DFT results

Compound  Space group  Functional  Mean linear thermal expansion coefficient at 300 K (full QHA, PBEsol) [×10⁻⁶ K⁻¹]  Degree of compensation of positive thermal expansion by NTE modes at T = 300 K, calculated with PBEsol [%]
Be2SiC2  P42/nmc  PBEsol  6.7  0.0